Q: What does GGA-PBEsol give for ordered CoNiAs0.5P1.5 (Pmm2, no. 25)?
A: The formation enthalpy is -0.5 eV atom⁻¹.

Task: estimate the RPBE result for an ultrathin sheet of ordered WTe0.75S1.25 (remark: doubtful: it includes the strain energy of another functional's geometry).
Answer: formation enthalpy -0.4 eV atom⁻¹

Q: What does revTPSS give for ordered InAs0.75P0.25 (P-43m, no. 215) (remark: doubtful: it includes the strain energy of another functional's geometry)?
A: The formation enthalpy is -0.2 eV atom⁻¹.

Task: estimate the DFT-LDA result for indium monosulfide (P6_3/mmc, no. 194) (remark: doubtful: it includes the strain energy of another functional's geometry).
Answer: formation enthalpy -0.6 eV atom⁻¹
Experimentally, InS (Pnnm) has a formation enthalpy of -33.6 kcal/mol (298 K, combustion calorimetry).